formula & case & functional & remark & quadrupole coupling C_Q of ⁶⁷Zn [MHz] \\
\hline
low-density non-crystalline InGaZnO$_{4}$ (mass density 5.24 g/cm³) & Zn atom (bonded to 3 O; to 4 O without the defect; 3.83 Å from the defect) at an O vacancy (charge 0; the missing O was bonded to 1 In and 2 Zn; nearest metals Zn at 1.6 Å, In at 1.8 Å, Zn at 2.1 Å, Zn at 3.8 Å and In at 4.0 Å) & LAK on r2SCAN geometries & such values missed their lab check; a learned potential made the glass & 55.3 \\